First-principles data

r2SCAN+rVV10 gives charge-compensated Ba-doped tetragonal ZrO2 (P42/nmc) with Ba on 3.12% of cation sites and vacancies on 1.56% of O sites (-1% biaxial strain relative to the polar phase's (001) plane, lowest-energy orientation for this phase, one Zr31BaO63 SQS cell) an average Bader charge of Ba of 1.53 e, an average Bader charge of Zr of 2.69 e and an average Bader charge of O of -1.35 e. r2SCAN-D4//ωB97X-D3(BJ) gives the gas-phase dissociative ionization e⁻ + GeMe3(dmae) → GeMe3⁺ + dmae + 2 e⁻ (dmae: 2-dimethylaminoethoxo) (remark: not checked against measurements) a minimum energy thermochemically required for the reaction at 0 K of 9.92 eV. rev-vdW-DF2 gives N adatom on free-standing monolayer 2H-MoS2 (remark: the same atoms are lower as another defect; not checked against measurements) a binding energy of the free neutral atom to the sheet (positive if bound) of 1.47 eV. optB88-vdW//rev-vdW-DF2 gives SiF on Rh(211) (lateral cell area: 1.07 nm²) (remark: the surface itself rearranges; at best metastable in rev-vdW-DF2; a forced packing, past saturation) a ΔEf per adsorbate at θ = 13.1 nm⁻² (ref. HF(g), SiH4(g), H2(g)) of -2.55 eV. ωB97M-V//ωB97X-D3(BJ) predicts that gaseous Ca(O2CH) (name: (formato)calcium) has a Ca 4s AO contribution to the excess-electron MO (optimized anion) of 82 %, a portion of the geometry-optimised anion's extra-electron orbital falling outside the shells occupied in the free atoms of 14 % and a root-mean-square (RMS) radius of the orbital occupied by the extra electron in the geometry-optimized anion of 2.9 Å. r2SCAN+rVV10 predicts that an F atom (bonded to Ge; one of 4 alike) of gaseous germanium tetrafluoride (GeF4) (in the isolated-molecule limit) has a F–Ge bond length of 1.69 Å. PBEsol gives lutetium and niobium co-doped HfO2, monoclinic P21/c polymorph, 6.25% and 6.25% of cation sites respectively (relaxed lattice parameters and positions (zero stress), one Hf28Lu2Nb2O64 SQS, no configurational averaging) (remark: not checked against measurements) a ⟨ε∞⟩ of 5.06. r2SCAN+rVV10 gives Si2H6/NH-terminated TiN(111), NH filling the next N layer (molecularly adsorbed at 1.08 per nm²) (remark: an idealized termination) an adsorbate-induced work function change of 0.09 eV. PBEsol on r2SCAN+rVV10 geometries predicts that Al-doped rutile TiO2 with 2 Al replacing Ti and 1 O vacancy per 16 formula units (lowest-energy configuration found, (101) film strained 50% of the way to the RuO2 lattice, space group P1, ideal rutile axes) (remark: this method missed its lab check; the rutile cell can't hold a distortion that may lower it; for one orientation of the dopants) has an optical relative permittivity parallel to a of 6.30, a b-axis optical permittivity of 6.21 and an optical-frequency dielectric constant for E ∥ c of 7.67. HSE06 ΔSCF on r2SCAN+rVV10 geometries predicts that a surface N atom (bonded to 2 H and Al, and to Hf of the adsorbate; 0.1 Å above the adsorbate-free surface's top heavy atom) beside the adsorbed product of the step N-H* + HfCl4 → N-HfCl3* + HCl on AlN(10-10), with one NH2 on each top Al and one H on each top N (coverage 1.08 per nm²) (remark: its lab check passed, but had no case like this; the product may have lower forms) has a N 1s BE (vs. E_vac of the adsorbate-free surface, one-point calibration to experiment) of 402.95 eV and a N 1s relative binding energy (substrate line set to zero) of 2.01 eV. r2SCAN predicts that the N-for-O substitution in amorphous In-Ga oxide with 1 In to every 5 Ga (at an O site with original Ga–O bond lengths of 1.83, 1.95 and 1.95 Å) (remark: a learned potential made the glass; not checked against measurements, and a related check on crystals missed; a single hole may be bound too weakly; one site in one model) has an effective Hubbard correlation energy U of the defect of 0.70 eV. PBEsol on r2SCAN geometries gives Al migration by the interstitial mechanism in Ta5N6 (P63/mcm) (remark: not checked against measurements; a lower path may be missing) a migration energy in the (001) plane of 3.75 eV, an upper bound on the migration barrier for three-dimensional diffusion of 9.91 eV and a transition-state solution energy of Al, highest saddle, vs. elemental bulk Al of 4.36 eV. harmonic transition-state theory on optB88-vdW//rev-vdW-DF2 gives the surface reaction TiI4* + AlH2* ⟶ AlH2I* + TiI3* on the Al-terminated Al3Ti(110) slab (remark: the same calculation in rev-vdW-DF2 missed its lab check on barriers) a log10 of the forward rate constant in site⁻¹ s⁻¹ at 200 °C and unit coverages of 10.0, a log10 of the forward rate constant in site⁻¹ s⁻¹ at 300 °C and unit coverages of 10.5, a log10 of the forward rate constant in site⁻¹ s⁻¹ at 400 °C and unit coverages of 10.9 and a 300 °C reverse rate constant per site at unit coverages, log10(k/s⁻¹) of 8.4. scalar-relativistic r2SCAN predicts that a single gas-phase pair of neutral Sn atoms (lowest-energy electronic solution found) has a HOMO level at 1.4 Å separation of -6.37 eV, a HOMO level at 1.5 Å separation of -6.16 eV, a HOMO level at 1.6 Å separation of -5.97 eV, a HOMO level at 1.8 Å separation of -5.64 eV, a HOMO level at 2 Å separation of -5.35 eV and a HOMO level at 2.2 Å separation of -5.01 eV. harmonic transition-state theory on r2SCAN+rVV10//rev-vdW-DF2 gives the reaction CH3C(O)2CHC(CH3)O* + O* → CH3C(O)2CHC(CH2)O* + OH* on Ru(10-11) (remark: the same calculation in rev-vdW-DF2 missed its lab check on barriers; the barrier may be too low, as DFT didn't follow the whole path) a log10 of the forward rate constant in site⁻¹ s⁻¹ at 200 °C and unit coverages of 0.6, a log10 of the forward rate constant in site⁻¹ s⁻¹ at 300 °C and unit coverages of 2.7, a log10 of the forward rate constant in site⁻¹ s⁻¹ at 400 °C and unit coverages of 4.2 and a 300 °C reverse rate constant per site at unit coverages, log10(k/s⁻¹) of 2.6. PBE0-D3(BJ)/SMD//B3LYP-D4 gives aqueous-phase scission of the germanium–silicon bond in GeH2(SiH3)-SiH3 (a molecular model for SiGe) by the H2F3⁻ ion (3 additional explicit water molecules, 1 M etchant, direct pathway without adduct formation) (remark: this method missed its lab check; ωB97M-V's barriers for Ge and SiGe are far above those from measured etch rates) a ΔG‡(25 °C, largest rise from reactants or any earlier minimum) of 172.2 kJ mol⁻¹ and a log10 of the per-bond transition state theory rate in s⁻¹ at 25 °C in 1 M etchant of -17.4.